formula  space group  functional  electron effective mass [m_e]
ordered In0.4Al0.6Sb0.8As0.2  R3m  MN15-L  0.08